bare TiN(100) surface, TiI4 adsorbed on a full inhibitor layer of butanethiol (bound by BuSH → C4H9S* + ½ H2; 5.6 per nm²), less one molecule per cell,, in-plane cell area 1.78 nm², pressure of the gas 10 Pa by transition-state theory on optB88-vdW//r2SCAN+rVV10 (remark: not checked against measurements; the reference layer relaxed to a lower form; with estimated vibrations) => log₁₀ of the equilibrium fractional surface coverage of the undissociated molecule at 400 °C, reactions excluded -9.1
bare Ru(0001), tetrakis(dimethylamido)hafnium adsorbed on a full inhibitor layer of 1,3-diisopropylimidazol-2-ylidene (bound by IiPr → C9H15N2* + ½ H2; 1.9 per nm²), less one molecule per cell,, 1.57 nm² cell, gas at 10 Pa by transition-state theory on rev-vdW-DF2//r2SCAN+rVV10 (remark: not checked against measurements; it binds more strongly between the inhibitors; rates may be too high at low temperature; with estimated vibrations) => log₁₀ of the equilibrium fractional surface coverage of the undissociated molecule at 250 °C, reactions excluded -6.8
clean Cu(111) surface, tetrakis(dimethylamido)hafnium adsorbed on a full inhibitor layer of isopropanol (bound by iPrOH → C3H7O* + ½ H2; 3.4 per nm²), in-plane cell area 1.48 nm², pressure of the gas 10 Pa by transition-state theory on r2SCAN+rVV10 (remark: not checked against measurements; with estimated vibrations) => log₁₀ of the equilibrium fractional surface coverage of the undissociated molecule at 250 °C, reactions excluded -9.9
bare W(110), Hf(NO3)4 adsorbed on a full inhibitor layer of butanethiol (bound by BuSH → C4H9S* + ½ H2; 6.1 per nm²), 1.48 nm² cell, gas at 10 Pa by transition-state theory on rev-vdW-DF2//r2SCAN+rVV10 (remark: not checked against measurements; the adsorbed precursor is ionized, so this holds only at about one per cell; with estimated vibrations) => log₁₀ of the equilibrium fractional surface coverage of the undissociated molecule at 250 °C, reactions excluded -6.7